Computed values

a-InGaZnO<sub>4</sub> (cooling rate 270 K/ps), Ga atom (bonded to 3 O; to 4 O without the defect; 1.80 Å from the defect) at an O vacancy (charge 0; the missing O was bonded to 2 Ga and 1 Zn; nearest metals Zn at 1.6 Å, Ga at 1.8 Å, Ga at 1.8 Å, Zn at 3.2 Å and In at 3.4 Å)
functional: LAK on r²SCAN geometries
remark: such values missed their lab check; a learned potential made the glass
⁷¹Ga C_Q: 14.9 MHz